Calculated properties

With Boltzmann equation in r²SCAN+rVV10, we obtain for zinc blende BeSe in F-43m a Wigner coherence term as a fraction of the total lattice thermal conductivity at 300 K (r2SCAN, Boltzmann transport) of 0.35 %, a max-to-min anisotropy ratio of the phonon thermal conductivity at 300 K from r²SCAN BTE calculations of 1.00, a minimum principal component of κ$_{ph}$(300 K) from the BTE at the r²SCAN level of 105.47 W/(m K), a r2SCAN BTE mode-averaged phonon linewidth normalized by frequency at 300 K of 0.18 % and a κ$_l$,avg (300 K, phonon BTE, r2SCAN) of 105.47 W/(m K).
With Boltzmann equation in r²SCAN, we obtain for BaMgF4 in Cmc21 a Wigner coherence term as a fraction of the total lattice thermal conductivity at 300 K (r2SCAN, Boltzmann transport) of 26.01 %, a max-to-min anisotropy ratio of the phonon thermal conductivity at 300 K from r²SCAN BTE calculations of 1.58, a minimum principal component of κ$_{ph}$(300 K) from the BTE at the r²SCAN level of 1.26 W/(m K), a r2SCAN BTE mode-averaged phonon linewidth normalized by frequency at 300 K of 6.02 % and a lattice thermal conductivity (κ$_{xx}$ + κ$_{yy}$ + κ$_{zz}$)/3 at 300 K in r2SCAN of 1.69 W/(m K).
Calculations on manganese tantalum oxide (MnTaO$_4$) in P-1 with Boltzmann equation in r²SCAN yield a Wigner coherence term as a fraction of the total lattice thermal conductivity at 300 K (r2SCAN, Boltzmann transport) of 4.47 % and a r2SCAN BTE mode-averaged phonon linewidth normalized by frequency at 300 K of 1.63 %.
With Boltzmann equation in r²SCAN, we obtain for delafossite AgScO$_2$ in R-3m a Wigner coherence term as a fraction of the total lattice thermal conductivity at 300 K (r2SCAN, Boltzmann transport) of 0.75 %, a max-to-min anisotropy ratio of the phonon thermal conductivity at 300 K from r²SCAN BTE calculations of 1.39, a minimum principal component of κ$_{ph}$(300 K) from the BTE at the r²SCAN level of 21.11 W/(m K), a r2SCAN BTE mode-averaged phonon linewidth normalized by frequency at 300 K of 3.47 % and a lattice thermal conductivity (κ$_{xx}$ + κ$_{yy}$ + κ$_{zz}$)/3 at 300 K in r2SCAN of 23.9 W/(m K).
With Boltzmann equation in r²SCAN, we obtain for barium manganese phosphide (BaMn$_2$P$_2$) in I4/mmm a Wigner coherence term as a fraction of the total lattice thermal conductivity at 300 K (r2SCAN, Boltzmann transport) of 1.12 % and a mean fractional phonon linewidth ⟨Γ/ω⟩ at T = 300 K from r²SCAN of 1.0 %.
Calculations on lanthanum bismuth oxide (La$_3$BiO$_7$) in Cmcm with Boltzmann equation in r²SCAN yield a Wigner coherence term as a fraction of the total lattice thermal conductivity at 300 K (r2SCAN, Boltzmann transport) of 14.74 %, a κ$_{ph}$ anisotropy (most conductive over least conductive direction) at T = 300 K in r2SCAN of 1.81, a lowest directional κ$_L$ at 300 K (r2SCAN) of 2.38 W/(m K), a mean fractional phonon linewidth ⟨Γ/ω⟩ at T = 300 K from r²SCAN of 4.4 % and a κ$_l$,avg (300 K, phonon BTE, r2SCAN) of 3.23 W/(m K).
Calculations on magnesium cadmium selenide (MgCd$_4$Se$_5$) in I-4 with Boltzmann equation in r²SCAN+rVV10 yield a Wigner coherence term as a fraction of the total lattice thermal conductivity at 300 K (r2SCAN, Boltzmann transport) of 2.55 %, a max-to-min anisotropy ratio of the phonon thermal conductivity at 300 K from r²SCAN BTE calculations of 1.19, a minimum principal component of κ$_{ph}$(300 K) from the BTE at the r²SCAN level of 3.78 W/(m K), a r2SCAN BTE mode-averaged phonon linewidth normalized by frequency at 300 K of 2.10 % and a κ$_l$,avg (300 K, phonon BTE, r2SCAN) of 4.26 W/(m K).
Calculations on Sc2GeO5 in C2/c with Boltzmann equation in r²SCAN yield a Wigner coherence term as a fraction of the total lattice thermal conductivity at 300 K (r2SCAN, Boltzmann transport) of 7.96 %, a lowest directional κ$_L$ at 300 K (r2SCAN) of 9.08 W/(m K) and a r2SCAN BTE mode-averaged phonon linewidth normalized by frequency at 300 K of 1.25 %.